First-principles data

With DD-PBE0 on HSE06 geometries, we obtain for the Mg-S pair (Mg_Hf–S_O) in monoclinic HfO2 (P21/c) (charge -1, spin 1/2, on the O site with 3 Hf at a mean 2.08 Å, about C1 symmetry, nucleus: Hf with 7 O at 2.05 to 2.27 Å and 1 S at 2.88 Å, 2.88 Å from the atom with the most spin) (remark: this charge is never the stable one; the isotropic part lacks core polarization) a ¹⁷⁷Hf isotropic hyperfine parameter a_iso of -11.8 MHz and a dipolar ¹⁷⁷Hf hyperfine coupling constant T (A∥ = a_iso + 2T) of 0.31 MHz.

Calculations on the Hf-vacancy pair (Hf_Al–V_N) in wurtzite AlN (charge 0, spin 1, about Cs symmetry, nucleus: Hf with 4 N at 2.07 to 2.90 Å, part of the defect and with the most spin) with r2SCAN on HSE06 geometries (remark: hardly checked against measurements for such a metal; the orbital term is left out, and may be large; the isotropic part lacks core polarization) yield a ¹⁷⁷Hf isotropic hyperfine parameter a_iso of 39.4 MHz and a dipolar ¹⁷⁷Hf hyperfine coupling constant T (A∥ = a_iso + 2T) of 7.25 MHz.

With DD-PBE0 on HSE06 geometries, we obtain for the N-N pair (N_O–N_O) in HfO4Si (I41/amd) (charge +1, spin 1/2, about C1 symmetry, nucleus: Hf with 6 O at 2.04 to 2.40 Å and 2 N at 2.14 to 2.25 Å, 2.14 Å from the atom with the most spin) (remark: a lower, rearranged state exists; the isotropic part lacks core polarization) a ¹⁷⁷Hf isotropic hyperfine parameter a_iso of -13.5 MHz and a dipolar ¹⁷⁷Hf hyperfine coupling constant T (A∥ = a_iso + 2T) of 2.39 MHz.

With HSE, we obtain for an Y substitutional on Zr (Y_Zr) in HfO4Zr (Pc) (polar orthorhombic phase, Hf and Zr in alternate (001) planes, charge 0, spin 1/2, about C1 symmetry, nucleus: Hf with 7 O at 2.05 to 2.21 Å, 2.16 Å from the atom with the most spin) (remark: a lower, rearranged state exists; the isotropic part lacks core polarization) a ¹⁷⁷Hf isotropic hyperfine parameter a_iso of -20.7 MHz and a dipolar ¹⁷⁷Hf hyperfine coupling constant T (A∥ = a_iso + 2T) of 0.70 MHz.